DFT results

We ran HSE06 on an O vacancy with added F near the interface of amorphous Al2O3 on amorphous InGaZnO4 (6.4 Å into the amorphous InGaZnO4 from interface 1) (remark: one site in one model; the defect moves or rebonds away from this site; a lower structure may be missing; not checked against measurements) and found that its binding energy (positive if bound) relative to interstitial F 6.3 Å into the amorphous InGaZnO₄, Fermi level at the VBM of amorphous InGaZnO₄ is -2.14 eV and its energy to release F to an interstitial site 6.3 Å into amorphous InGaZnO₄, Fermi level at mid-gap of amorphous InGaZnO₄ is 0.48 eV.